With ωB97X-D3(BJ), we obtain for the homogeneous gas-phase silylation step Hf(CH₃O)₄ + SiH₄ → Hf(CH₃O)₃(SiH₃) + CH₃OH a d(Hf–Si) of the new bond in the first product of 2.73 angstrom, a Mayer bond index for the Hf-Si bond formed in the first product of 0.85, a Hirshfeld charge q(Hf) in the first product of 0.76 e, a r(H–O) for the bond formed in the second product of 0.96 angstrom and a H-O Mayer BO (bond formed, product 2) of 0.98.

With ωB97X-D3(BJ), we obtain for the homogeneous gas-phase silylation step HfI₄ + SiH₄ → Hf(SiH₃)I₃ + HI a d(Hf–Si) of the new bond in the first product of 2.68 angstrom, a Mayer bond index for the Hf-Si bond formed in the first product of 1.00, a Hirshfeld charge q(Hf) in the first product of 0.40 e, a r(H–I) for the bond formed in the second product of 1.61 angstrom and a H-I Mayer BO (bond formed, product 2) of 0.99.

Calculations on the homogeneous gas-phase silylation step HfF₄ + SiH₂Cl₂ → Hf(SiHCl₂)F₃ + HF with ωB97X-D3(BJ) yield a d(Hf–Si) of the new bond in the first product of 2.67 angstrom, a Mayer bond index for the Hf-Si bond formed in the first product of 0.74, a Hirshfeld charge q(Hf) in the first product of 0.80 e, a r(H–F) for the bond formed in the second product of 0.93 angstrom and a H-F Mayer BO (bond formed, product 2) of 0.97.

With ωB97X-D3(BJ), we obtain for the gas-phase reaction HfCp2Cl2 + Si(OH)3(Si(OH)3) → Hf(Si(OH)3)Cp2Cl + SiCl(OH)3 (second reactant: a molecular model of an oxygen vacancy, which is an Si-Si bond; surface modeled: silica) a d(Hf–Si) of the new bond in the first product of 2.67 angstrom, a Mayer bond index for the Hf-Si bond formed in the first product of 0.90, a Hirshfeld charge q(Hf) in the first product of 0.41 e, a r(Si–Cl) for the bond formed in the second product of 2.06 angstrom, a Si-Cl Mayer BO (bond formed, product 2) of 1.13 and a q_Hirshfeld(Si) in product 2 of 0.52 e.

With ωB97X-D3(BJ), we obtain for the homogeneous gas-phase silylation step HfCl₄ + Si₂H₆ → Hf(SiH₃)Cl₃ + SiH₃Cl a d(Hf–Si) of the new bond in the first product of 2.69 angstrom, a Mayer bond index for the Hf-Si bond formed in the first product of 0.97, a Hirshfeld charge q(Hf) in the first product of 0.60 e, a r(Si–Cl) for the bond formed in the second product of 2.05 angstrom, a Si-Cl Mayer BO (bond formed, product 2) of 1.13 and a q_Hirshfeld(Si) in product 2 of 0.34 e.

With PBE0-D3(BJ), we obtain for gaseous Hf(SiMe3)Cl3 a d(Hf-Si), centre to ligand of 2.705 angstrom, a d(Hf-Cl), centre to ligand of 2.309 angstrom, an IAO net atomic charge on the central hafnium atom of 1.08 e and a net Bader charge on the Hf center of 2.09 e.

Calculations on gaseous Hf(SiMe3)Cl3⁻ (doublet, anion of: trichloro(trimethylsilyl)hafnium) with ωB97X-D3(BJ) yield a R_Hf–Si of 2.698 angstrom, a distance from the Hf centre to the nearest ligand Cl atom of 2.412 angstrom, a maximum Hf–Cl distance (central atom to ligand) of 2.421 angstrom, a min ∠Cl-Hf-Cl of 105 °, a max. bond angle Cl-Hf-Cl of 136 ° and a smallest chlorine–hafnium–silicon angle of 92 °.